* CrTiHfN3 (P3m1), neutral Ti vacancy, 24-atom cell, from the pure elements: hybrid DFT (HSE06) (remark: not the ground state; doubtful: it includes the strain energy of another functional's geometry) defect formation energy 2.71 eV
* Bi2O2BrI, V_Bi[0] (site 1 of 2) in a sheet, vs. pure elements, 24 atoms/cell: MACE-MPA-0 (machine-learned potential) defect formation energy 3.76 eV
* Sr2IrNi (R3m), neutral Sr interstitial, 28-atom cell, from the pure elements: hybrid DFT (HSE06) (remark: doubtful: it includes the strain energy of another functional's geometry) defect formation energy 2.02 eV
* Zr6N2O (Pnnm), V_O[0], vs. pure elements, 36 atoms/cell: r2SCAN+D3(BJ)-ATM (remark: doubtful: it includes the strain energy of another functional's geometry) defect formation energy 5.83 eV